DFT results

| formula | symmetry | theory | result |
|---|---|---|---|
| Ga2SeTe | R3m, rhombohedral | PBE+D3(BJ) | C13 12.38 GPa; C33 35.39 GPa; C44 12.07 GPa; Poisson's ratio (Hill) 0.235 |
| GeSi9 | I-4 | DFT (PBEsol) | C13 60.53 GPa; C33 153.0 GPa; C44 73.17 GPa; Poisson's ratio (Hill) 0.227; theoretical Vickers hardness (Hv, empirical model) 9.187 GPa; vL (polycrystal) 8.049 km/s |
| Al2TeSe | R3m | PBE+D3(BJ) | C13 10.77 GPa; C33 33.60 GPa; C44 9.31 GPa; Poisson's ratio (Hill) 0.247 |
| AsCd2I | R-3m, rhombohedral | DFT (LDA) | C13 37.89 GPa; C33 79.07 GPa; C44 16.70 GPa; Poisson's ratio (Hill) 0.339; vL (polycrystal) 3.364 km/s; polycrystalline transverse sound velocity 1.660 km/s |